- Sm2Zr2O7 (space group Fd-3m): r2SCANh formation energy per atom -3.8 eV atom⁻¹; vs experimental value: formation enthalpy = -4130 kJ/mol (298 K)
- AuSb (space group Fm-3m, no. 225): r²SCAN root mean square Fermi velocity 13.79 10⁵ m/s, unscreened plasma frequency along a 9.98 eV, b-axis plasma frequency 9.98 eV, ω_p (E ∥ c) 9.98 eV
- Ga3PdPr (space group I-4m2, no. 119): r²SCAN spectral width of the hyperbolic region 0.00 eV, chroma C* 2, CIELAB L* 75, red–green coordinate a* 0.00, CIE 1976 colour parameter b* -2, minimum plasma energy over polarizations 4.91 eV
- Dy4Te3S4 (space group C2/m): BSE on r2SCAN S K-edge XLD 0.15 Mb, BSE core-exciton binding energy of the first S K-edge peak -2.9 eV
- W11Ta5 (space group Pm, no. 6), wavelength: 633, thickness: 10: GGA-PBEsol CIE 1976 colour parameter b* 2, chroma C* 3, flat-surface absorptance averaged over the solar spectrum 35 %, daylight transmittance at a film thickness of 10 nm 18 %, spectral width of the hyperbolic region 0.00 eV, 633 nm reflectivity contrast between light polarizations 1 points
- AlAg3 (space group P63/mmc, no. 194): r²SCAN magnetic moment 0.0 μB/atom
- NpTi2O6 (space group C2/m): r2SCAN+U cell volume per atom 12 Å3/atom
- Sn12Th3Sm (space group P4/mmm, no. 123): r²SCAN modulus of rigidity (G) 27 GPa, Young's modulus 73 GPa
- Zr3WN6 (space group Ia-3): r²SCAN density ρ 7.21 g/cm³, energy of cohesion 6.77 eV atom⁻¹
- ZrSe3 (space group P21/m, no. 11): full matrix elements in PBEsol, on HSE06's bands μ_h from full matrix elements 65 cm² V⁻¹ s⁻¹
- ZnOsSc2(331) (space group Fm-3m, no. 225): r2SCAN+rVV10 E_surf 1.9 J/m2
- Nb4ScC4(110) (space group I4/m, no. 87): r²SCAN E_surf 2.4 J/m2
- Ga2Pd6Ni (space group Fmmm, no. 69), double counting: fixed, kelvin: 600: r2SCAN+DMFT at 600 K with a fixed double counting, paramagnetic band gap of the paramagnetic state from DMFT 0.0 eV
- Ca5Si2Sb (space group I4/mcm, no. 140): r²SCAN bulk elastic modulus 44 GPa
- Ir2Zr3Y (space group Pmc21, no. 26): r²SCAN modulus of rigidity (G) 33 GPa, Young's modulus 90 GPa
- Sc2Pt3Si2 (space group Pbam): r²SCAN modulus of rigidity (G) 98 GPa, Young's modulus 249 GPa